DFT results

ωB97M-V without VV10//ωB97X-D3(BJ) gives gaseous SiMe2(SMe) (name: (methanethiolato)dimethylsilicon) a dipole moment of 1.38 D.
ωB97X-D3(BJ) predicts that gaseous HfCl4 has a dipole moment of 0.00 D.